First-principles data

- corundum-type gallium oxide, Ga-site La (La(Ga)): HSE06 hybrid DFT (remark: this charge state isn't settled) r_min(La–O), charge state q = +3 2.21 Å, displacement of La from the lattice site in charge state +3 0.63 Å